compound	space group	theory	mixing energy relative to In2S3 and In2Se3 in the Cm structure [meV per atom]
ordered In2Se2.5S0.5	No. 8	r2SCAN+D3(BJ)-ATM	4.514